formula; space group; system; theory; remark; result
Ta2Nb4As3P3; Imm2; neutral As vacancy (site 1 of 3), 48-atom cell, from the pure elements; LDA; doubtful: it includes the strain energy of another functional's geometry; defect formation energy 4.51 eV
GaAl2Sb3; Cc; -; HSE06; -; "computed largest gap near EF 1.550 eV; computed HOMO-LUMO energy gap ΔEHL 1.550 eV"
Fe2PtPd; P2/m; Ga dopant on a Fe site (site 1 of 3), 1/16 substitution; HSE06; doubtful: the cell isn't fully relaxed; "density of states within about 0.4 eV of the Fermi energy 0.299 states/eV per atom; spin polarization near the Fermi level -39.74 %; net spin magnetic moment per cell 55.98 Bohr magnetons; maximum local spin moment 3.659 Bohr magnetons"
Cs4RuO4(100) surface; I4/m; slab thickness = 17.0 Å; HSE06; not the ground state; CBM depth below vacuum 0.93 eV
KNa2P(010) surface; Pmmn; slab thickness = 12.8 Å; r2SCAN+D3(BJ); -; ionization potential (IP) 2.65 eV
delta-Pd2Al3(10-10) surface; -; slab thickness = 10.9 Å; r²SCAN; -; "avg. NN distance rNN 2.502 Å; slab thickness between the outermost nuclei 9.570 Å; shortest interatomic distance 2.445 Å"
LaRhAsF(101) surface; P4/nmm; slab thickness = 10.9 Å; HSE06; -; computed band gap 0.00 eV
CrMn2C(110) surface; Cmcm; slab thickness = 10.1 Å; r²SCAN; doubtful; "density of states within about 0.2 eV of the Fermi energy 0.657 states/eV per atom; spin polarization near the Fermi level 12.10 %; maximum local spin moment 3.819 Bohr magnetons"